Computed values

1. TaW3MoN5 in P3m1, #156, Cl incorporated on the N sublattice (site 1 of 5), sublattice concentration 1/20: r²SCAN+D3(BJ)-ATM DOS within ~0.4 eV of EF 0.426 states/eV per atom